wurtzite GaN (space group P63mc), Ge on N's site, charge +2, spin 3/2, about C3v symmetry, nucleus: Ga with 4 N at 1.92 to 1.96 Å, 5.0 Å from the atom with the most spin, mean of 6 alike; PBEsol on HSE06 geometries (remark: the sign means little, as η is near 1); ⁶⁹Ga nuclear quadrupole coupling eQV_zz/h -10.8 MHz